DFT-r2SCAN predicts that AlCu3Se4 (I-42m) has a shear modulus μ of 18.3 GPa, a modulus of elasticity of 50.7 GPa, a transverse contraction ratio of 0.39, a density of 5.28 g/cm^3, a bulk modulus B of 73.6 GPa and a universal elastic anisotropy index of 1.8.
DFT-r2SCAN gives Ba2Ga3Pd4Si (P-4m2) a shear modulus μ of 16.6 GPa, a modulus of elasticity of 46.0 GPa, a transverse contraction ratio of 0.39, a density of 7.42 g/cm^3, a bulk modulus B of 67.8 GPa and a universal elastic anisotropy index of 4.8.